SiSe2 in Ibam, at 2 GPa
functional: LDA
remark: doubtful: it relaxed to a cell whose proportions differ from the given one's by over 8%
lowest optical phonon at the zone centre (negative if imaginary): 68.57 cm⁻¹

MgZn4S5 in R3m
functional: PET-OMAD-S+D3(BJ) (machine-learned potential)
lowest optical phonon at the zone centre (negative if imaginary): 40.94 cm⁻¹
mean lattice thermal conductivity at 300 K: 19.18 W/(m K)
lattice thermal conductivity across the c axis at 300 K: 21.49 W/(m K)
lattice thermal conductivity along the c axis at 300 K: 14.54 W/(m K)
mean lattice thermal conductivity at 300 K with a single isotope of each element: 20.54 W/(m K)

Zr2Si3 in Fdd2
functional: PET-OMAD-S (machine-learned potential)
lowest optical phonon at the zone centre (negative if imaginary): 123.9 cm⁻¹

triclinic Ag2 Ge1 Hg1 S2 Se1 Te1 in P1, No. 1, keeping the Ag<sub>2</sub>HgSnS<sub>2</sub>TeSe lattice
functional: PBEsol
lowest optical phonon at the zone centre (negative if imaginary): 26.92 cm⁻¹

Ti2Fe3P2 in R3m
functional: HSE06
lowest optical phonon at the zone centre (negative if imaginary): 209.1 cm⁻¹

rhombohedral Al3 As5 B1 In1 in R3m, No. 160
functional: GFN1-xTB (tight binding)
lowest optical phonon at the zone centre (negative if imaginary): -27.38 cm⁻¹

tetragonal Rh1 Sn2 in I4/mcm, No. 140, biaxial ε<sub>∥</sub> = -1%, (001) plane
functional: PBEsol
lowest optical phonon at the zone centre (negative if imaginary): 97.57 cm⁻¹

rhombohedral Cs1 Ir1 S2 in R-3m, No. 166
functional: MACE-MPA-0 (machine-learned potential)
lowest optical phonon at the zone centre (negative if imaginary): -40.40 cm⁻¹

orthorhombic C2 Ge1 Si5 in Pmm2, No. 25, +2.4% uniaxial deformation along [100]
functional: r2SCAN
lowest optical phonon at the zone centre (negative if imaginary): 111.6 cm⁻¹

CaMgZn2Al in I-4m2, -0.75% biaxial strain in the (001) plane
functional: r2SCAN
lowest optical phonon at the zone centre (negative if imaginary): 110.0 cm⁻¹

rhombohedral N9 Sb1 in R-3, No. 148, pressurized to 6 GPa
functional: rVV10
lowest optical phonon at the zone centre (negative if imaginary): 78.39 cm⁻¹

tetragonal Ag8 In1 in I4/mmm, No. 139
functional: PBEsol
lowest optical phonon at the zone centre (negative if imaginary): 88.23 cm⁻¹